First-principles data

CH$_{2}$OH on O-precovered Ir(111) (9.7 O/nm²), cell cross-section 1.03 nm^2
functional: RPBE//rev-vdW-DF2
remark: the same calculation in rev-vdW-DF2 missed its lab check on clean surfaces; the layer rearranges into a higher form than its reference, and a lower one may exist; the search may have missed a lower arrangement of the layer
E$_{form}$ (ref. CH$_{4}$(g), H$_{2}$O(g), H$_{2}$(g)): 2.12 eV
weakening of adsorption relative to the clean surface (positive if weaker): 0.51 eV